According to PBEsol, CrIr3Si4 (R3) has an E_form of -0.52 eV per atom.

According to RPBE, PtPd2Ni3Si3 (Amm2) (remark: doubtful: it includes the strain energy of another functional's geometry) has an E_form of -0.60 eV per atom.

According to PBE, HfTaNbC3 (P-3m1) (P-3m1 ordered phase, 0% dissimilar pairs) has an E_form of -0.77 eV per atom.

At the SevenNet-l3i5 (machine-learned potential) level, Fe2Co2Ni (R3m) shows an E_form of 0.05 eV per atom.

According to SevenNet-l3i5 (machine-learned potential), CoPt2NiAl4 (I4mm) has an E_form of -0.81 eV per atom.

According to PBE+D3(BJ), ordered GaTe0.75Se0.25 (P3m1) has an E_form of -0.36 eV per atom.

At the PBE+D3(BJ) level, WTiO4 (P-6m2) shows an E_form of -2.18 eV per atom.

At the SevenNet-0 (machine-learned potential) level, K2TaNbO6 (Pmm2) shows an E_form of -2.59 eV per atom.

At the r²SCAN level, ordered Hf0.5Ti0.5VSi2 (Pmmm) (remark: doubtful: it includes the strain energy of another functional's geometry) shows an E_form of -0.35 eV per atom.

According to LAK, Ba2BiVO6 (I4/m) (remark: doubtful: it includes the strain energy of another functional's geometry) has an E_form of -2.54 eV per atom.

According to PBEsol, hexagonal tungstia (P6/mmm) (remark: doubtful: it includes the strain energy of another functional's geometry) has an E_form of -2.16 eV per atom. When WO3 (P21/c) is measured, the formation enthalpy is -201.45 kcal/mol (298 K, yellow form).

At the r²SCAN level, HfSiC2 (P3m1) (remark: doubtful: it includes the strain energy of another functional's geometry) shows an E_form of -0.20 eV per atom.

According to PBE+D3(BJ), TiPtSSe3 (P3m1) has an E_form of -0.78 eV per atom.

According to r²SCAN, ordered LiGa0.5Al0.5Ge (Ima2) (remark: doubtful: it includes the strain energy of another functional's geometry) has an E_form of -0.33 eV per atom.

At the PET-OMat-S (machine-learned potential) level, B2NAs (C2/m) (remark: doubtful: it includes the strain energy of another functional's geometry) shows an E_form of -0.04 eV per atom.

At the PBE level, ordered PtPdSi0.5Ge1.5 (Pm) shows an E_form of -0.50 eV per atom.

According to LDA, TaWMo3Cu (R3m) has an E_form of 0.19 eV per atom.

At the SCAN level, TiPd (R-3m) (remark: doubtful: it includes the strain energy of another functional's geometry) shows an E_form of -0.42 eV per atom.

At the optB86b-vdW level, Ba2PbGeF12 (C2/m) (remark: doubtful: it includes the strain energy of another functional's geometry) shows an E_form of -3.02 eV per atom.

According to BLYP, InAlO3 (Cc) has an E_form of -2.38 eV per atom.

At the SevenNet-0 (machine-learned potential) level, MnFe2Si (Fm-3m) shows an E_form of -0.39 eV per atom.

According to PBEsol, zinc-blende gallium monophosphide (F-43m) has an E_form of -0.41 eV per atom. In experiments on it, the formation enthalpy is -24.4 kcal/mol (sphalerite, 298 K, dissociation pressure).

According to PBEsol, ordered Ga0.75In0.25P (P3m1) has an E_form of -0.33 eV per atom.

According to PBEsol, ordered In0.5Al0.5As0.5P0.5 (Pmn21) has an E_form of -0.34 eV per atom.

According to PBE, ScGa2AlO6 (R3) has an E_form of -2.49 eV per atom.

At the PBE+D3 level, ordered Sn0.5Ge0.5Sb2Se4 (P1) (remark: doubtful: it includes the strain energy of another functional's geometry) shows an E_form of -0.22 eV per atom.

According to LDA, 2H delafossite copper(I) gallium oxide (remark: doubtful: it includes the strain energy of another functional's geometry) has an E_form of -1.59 eV per atom.

According to PBEsol, ZrMoN2 (P-6m2) has an E_form of -1.07 eV per atom.

According to LDA, YSc2InN4 (I-4m2) has an E_form of -1.69 eV per atom.

At the LDA level, ordered TaMoS2.5Se1.5 (Pm) (remark: doubtful: it includes the strain energy of another functional's geometry) shows an E_form of -1.10 eV per atom.

At the r²SCAN level, CuSbOS (R3m) (remark: doubtful: it includes the strain energy of another functional's geometry) shows an E_form of -0.57 eV per atom.

According to PBE, HgSe2 (Pa-3) has an E_form of -0.01 eV per atom.